{"compound": "MgZnSe2", "space_group": "P-4m2", "system": "Cr substituting for Mg, alloy with an ordered atomic arrangement", "method": "r2SCAN+rVV10 with HSE06 band edges", "remark": "a charge may not be stable; this method missed its lab check", "most positive stable charge state [e]": 2}
{"compound": "purple plague", "space_group": "Fm-3m", "system": "Pd substituting for Al", "method": "PBEsol on r2SCAN geometries", "remark": "not checked against measurements", "defect formation energy of dissolved Pd, chemical potentials fixed by bulk Pd and bulk Al [eV]": 0.49}
{"compound": "trigonal yttrium oxyfluoride", "system": "interstitial Ag atom", "method": "r2SCAN", "remark": "this charge state isn't settled", "QTAIM charge of the Ag atom with the defect in the +4 charge state [e]": 0.94, "QTAIM charge of the Ag atom with the defect in the +3 charge state [e]": 0.94}
{"compound": "amorphous oxide with a metal composition of In:Ga:Zn = 1:1:2", "system": "O atom (bonded to 1 In, 1 Ga and 1 Zn; to 1 In, 1 Ga and 2 Zn without the defect; 3.17 Å from the defect) at an O vacancy holding two H (charge +2; as one H on metal and a hydroxyl; the missing O was bonded to 2 In and 2 Zn; nearest metals Zn at 1.9 Å, In at 2.2 Å, In at 2.5 Å, Zn at 2.6 Å and Ga at 3.3 Å)", "method": "LAK on r2SCAN geometries", "remark": "such values missed their lab check; a learned potential made the glass", "¹⁷O NMR quadrupolar coupling parameter C_Q [MHz]": 5.44}
{"compound": "clean Si0.5Ge0.5(001)-2×1 slab", "system": "band of the rock of SiH2 bonded to C and Si (mixed with the motion of the slab's own bonds; Si-Si stretch of SiH2 bonded to C and Si; one mode per cell) at the reacting site after the step SiH3CH3(g) → SiH2CH3* + H* (at the two atoms of one dimer (bare Si and bare Si)), 2.5 nm² per periodic cell", "method": "r2SCAN+rVV10", "remark": "the product may have lower forms", "ν̃_harm [cm^-1]": 454}
{"compound": "amorphous oxide of In and Zn in the atomic ratio 5:1", "system": "O atom (bonded to 3 In and 1 Zn; 3.67 Å from the defect) at an O vacancy holding one H (charge +1; as H on metal; the missing O was bonded to 3 In; nearest metals In at 1.9 Å, In at 2.0 Å, In at 2.1 Å, Zn at 3.5 Å and In at 3.5 Å)", "method": "r2SCAN", "remark": "not checked against measurements; a learned potential made the glass; without the cell's charged background, about 0.2 eV higher per unit of positive charge; with the core hole its sign may differ", "O 1s XPS binding energy shift (initial-state approximation) referenced to the mean of all O sites in the defect-free film [eV]": -0.14, "initial-state oxygen 1s core-electron binding energy minus that of the same atom without the defect [eV]": -0.21}
{"compound": "amorphous Ga-Zn oxide (Ga:Zn = 2:1)", "system": "O atom (bonded to 2 Ga and 2 Zn; 3.16 Å from the defect) at an O vacancy holding one H (charge +1; as H on metal; the missing O was bonded to 3 Ga; nearest metals Ga at 1.7 Å, Ga at 2.1 Å, Ga at 3.0 Å, Ga at 3.0 Å and Zn at 3.1 Å)", "method": "HSE06 on r2SCAN geometries", "remark": "such values missed their lab check; a learned potential made the glass", "¹⁷O NMR quadrupolar coupling parameter C_Q [MHz]": 3.33}
{"compound": "β-gallium(III) oxide", "space_group": "C2/m", "system": "In substituting for Ga neighboring a missing Ga atom, charge -2, spin 1/2, on the Ga site with 4 O at a mean 1.84 Å and the Ga site with 6 O at a mean 2.00 Å, about Cs symmetry, nucleus: Ga with 4 O at 1.83 to 1.87 Å, 3.23 Å from the atom with the most spin, mean of 2 alike", "method": "DD-PBE0 on HSE06 geometries", "⁶⁹Ga nuclear quadrupole coupling eQV_zz/h [MHz]": 15.2, "atomic spin population (Voronoi partitioning) [electrons]": -0.001}
{"compound": "freestanding (011)-oriented HfO2 thin film 8 cation layers thick, cut from the ferroelectric orthorhombic Pca2_1 phase", "system": "polar c axis, coverage of 3 NH3 per 37 Å² on each face", "method": "r2SCAN+rVV10", "remark": "not checked against measurements; the bare film is only metastable; it may have no barrier to the lower form; some molecules are loosely bound and turn easily; sensitive to the arrangement of H; only metastable", "ionisation energy minus that of the adsorbate-free film (taken from the bulk valence band edge, mean of both sides) [eV]": -1.07}
{"compound": "amorphous oxide with a metal composition of In:Ga:Zn = 3:1:1", "system": "O atom (neighbours Zn at 1.96 Å (which has 4 O), Zn at 2.05 Å (4 O), In at 2.15 Å (6 O), In at 2.21 Å (6 O)), pristine, quenched model 5, 1 eV broadening, energies calibrated against the measured ZnO peak", "method": "r2SCAN with half a core hole", "remark": "such values missed their lab check; a learned potential made the glass", "O K-edge absorption onset at a cross section of 0.25 Mb [eV]": 531.85, "E_centroid (O K-edge XAS, 528–548 eV) [eV]": 538.57, "O K-edge XAS peak position (1st of 3 peaks) [eV]": 534.2, "energy of the 2nd of 3 peaks in the O K-edge XANES [eV]": 537.6, "O K-edge XANES peak position (peak 3 of 3) [eV]": 539.9}
{"compound": "B4 Al0.75Sc0.25N with 8.33% As occupancy of the anion site", "system": "zero external stress, single Al36Sc12N44As4 SQS cell, concerted ferroelectric switching via layered hexagonal geometry", "method": "HSE06 on r2SCAN+rVV10 geometries", "remark": "not checked against measurements", "ferroelectric switching barrier [meV per formula unit]": 234.7}
{"compound": "gas-phase protolysis Ti(N(CH3)2)2Cl2 + HCOOH → Ti(N(CH3)2)2(HCOO)Cl + HCl", "method": "r2SCAN-D4//ωB97X-D3(BJ)", "remark": "the same calculation in ωB97M-V missed its lab check on activation energies; the saddle lies below the separated products; a lower saddle may exist", "activation enthalpy at 298 K relative to the separated reactants on the singlet surface [kJ/mol]": -7.2}
{"compound": "titanium disilicide", "space_group": "Cmcm", "system": "Fe diffusion by exchange with a vacancy, on the Ti site, paired with a V_Ti, axes a < c < b", "method": "r2SCAN", "remark": "not checked against measurements; an upper bound; activation energies built on it missed their lab check", "energy barrier for migration parallel to [100] [eV]": 4.25, "upper limit of the migration energy within the (010) plane [eV]": 4.71, "maximum saddle-point energy of the dopant-moving jumps, with the lowest dopant–vacancy pair as zero [eV]": 2.82}
{"compound": "N-covered Rh(111) at a coverage of 4.0 N atoms/nm², starting from the clean surface", "system": "reaction 1/2 N2(g) → N(surface), 0.75 nm² slab cell", "method": "r2SCAN+rVV10", "remark": "this method missed its lab check; its electronic state is in doubt; r2SCAN+rVV10's magnetism here may be an artefact", "integral reaction energy at this coverage, averaged from zero coverage [eV]": -0.49, "coverage-averaged reaction energy, 1.3 nm⁻² → this coverage [eV]": -0.44}
{"compound": "elementary step Ru(acac)3* → Ru(CH3C(O)CHC(CH2)O)(acac)2* + H* on Ru(0001) with 23.9 B nm⁻² preadsorbed", "system": "1.59 nm² cell, acac: acetylacetonate", "method": "harmonic transition-state theory on r2SCAN+rVV10//rev-vdW-DF2", "remark": "the same calculation in rev-vdW-DF2 missed its lab check on clean surfaces' barriers; the surface itself rearranges; the layer rearranges into a lower form than its reference; the search may have missed a lower arrangement of the layer; may be too fast, as any rise to the separated fragments isn't counted", "log10 k_fwd (s⁻¹) at 200 °C": 0.2, "log10 k_fwd (s⁻¹) at 300 °C": 2.4, "log10 k_fwd (s⁻¹) at 400 °C": 4.0, "log10 of the reactive sticking probability at 300 °C": -2.9}
{"compound": "gas-phase dissociation WO2(OtBu)2⁻ → WO2(OtBu) + OtBu⁻", "method": "ωB97M-V//ωB97X-D3(BJ)", "remark": "not checked against measurements", "ΔE_diss(0 K) [eV]": 3.86}